Calculated properties

Q: What does r²SCAN+rVV10 give for a (010)-oriented surface of orthorhombic Ti3B4 (Immm) (film thickness 8.1 Å)?
A: The density of states N(E) averaged over approximately EF ± 0.2 eV is 0.589 states/eV per atom.

Task: estimate the PBEsol result for the (111) surface of NpH2 (Fm-3m) (5.9 Å film) (remark: not the ground state).
Answer: density of states N(E) averaged over approximately EF ± 0.2 eV 1.555 states/eV per atom, spin polarization near EF 92.91 % and highest spin magnetic moment among all atomic sites 3.000 μ_B

Task: estimate the r²SCAN result for a (110)-oriented surface of monoclinic MoPAs (C2/m) (film thickness 8.9 Å).
Answer: density of states N(E) averaged over approximately EF ± 0.2 eV 0.484 states/eV per atom

Task: estimate the BEEF-vdW result for Ru4NiAl5 (P4/mmm).
Answer: density of states N(E) averaged over approximately EF ± 0.2 eV 0.638 states/eV per atom

Task: estimate the HSE06 result for a (10-10)-oriented surface of hexagonal Y3CoAl3Sn2 (P-62m) (film thickness 6.2 Å) (remark: doubtful).
Answer: density of states N(E) averaged over approximately EF ± 0.2 eV 0.416 states/eV per atom

Q: What does HSE06 give for a (100)-oriented surface of tetragonal Zr2Sn (P4/nmm) (film thickness 4.1 Å)?
A: The density of states N(E) averaged over approximately EF ± 0.2 eV is 0.814 states/eV per atom.

Task: estimate the HSE12s result for the (11-20) surface of Ta4C2SbAs (P-6m2) (8.3 Å film).
Answer: density of states N(E) averaged over approximately EF ± 0.2 eV 0.436 states/eV per atom

Task: estimate the r²SCAN result for a (001)-oriented surface of monoclinic Hf4S (P2/c) (film thickness 5.7 Å).
Answer: density of states N(E) averaged over approximately EF ± 0.2 eV 1.159 states/eV per atom